Simulation summary

Formula & Functional & Barrier to O$_2$ dissociation [eV] & ΔE for dissociative adsorption of O$_2$ [eV] & Initial work function before O$_2$ adsorbs [eV] \\
\hline
O2 on Re(0001) at -4.9% strain, with oxygen at 1/2 ML & r2SCAN (VASP, spin orbit: False) & 0.27 & -6.08 & 5.83 \\